## GaP with 40% AlP, doped with 10^19.3 cm⁻³ Be, grown at 720 °C with anion share 0.5 and 10^−1 bar of hydrogen, annealed at 550 °C
VASP (PBEsol with hybrid band edges) results
log10 of the free hole concentration p in cm⁻³: 17.42
compensating charge density (log10 of the value in cm⁻³): 18.83
dopant supersaturation: 0.00299 eV

## niobium-doped WS2 with a dopant concentration of 10^20.4 cm⁻³, grown at 900 °C and anion share 0.45
VASP (PBEsol with hybrid band edges) results
log10 of the free hole concentration p in cm⁻³: 19.84
log10 concentration at the solubility limit (at./cm³): 20.31
dopant supersaturation: 0.140 eV

## SnSe, doped with 10^19.95 cm⁻³ Na, grown at 500 °C with anion share 0.98
HSE (33% exact exchange) defect energies in mass action results
log10 of the free hole concentration p in cm⁻³: 19.95
compensating charge density (log10 of the value in cm⁻³): 17
dopant supersaturation: 0.118 eV

## sodium-doped SnS with a dopant concentration of 10^19.63 cm⁻³, grown at 450 °C and anion share 1
HSE (33% exact exchange) defect energies in mass action results
log10 of the free hole concentration p in cm⁻³: 19.63
compensating charge density (log10 of the value in cm⁻³): 15.37
dopant supersaturation: 0.00250 eV

## diamond (C), doped with 10^19.3 cm⁻³ B, grown at 1700 °C
VASP (PBEsol) results
log10 of the free hole concentration p in cm⁻³: 18.13
log10 concentration at the solubility limit (at./cm³): 20.32
dopant supersaturation: -0.873 eV

## germanium–silicon with 50% silicon content, grown at 720 °C and doped with gallium to 10^20.11 atoms/cm³
VASP (PBEsol with hybrid band edges) results
log10 of the free hole concentration p in cm⁻³: 20.11
acceptor level EA: 0.0256 eV
dopant supersaturation: 0.0863 eV

## Si:Ga ([Ga] = 10^17 cm⁻³) grown at 1200 °C
VASP (PBEsol) results
log10 of the free hole concentration p in cm⁻³: 16.99
dopant supersaturation: -1.27 eV

## GaAs grown in a hydrogen ambient (10^−3 bar, 900 °C, anion share 0.6) with Zn at a doping level of 10^19.91 cm⁻³ and given a post-growth anneal at 350 °C
HSE (33% exact exchange) defect energies in mass action results
log10 of the free hole concentration p in cm⁻³: 19.91
compensating charge density (log10 of the value in cm⁻³): 17
dopant supersaturation: -0.126 eV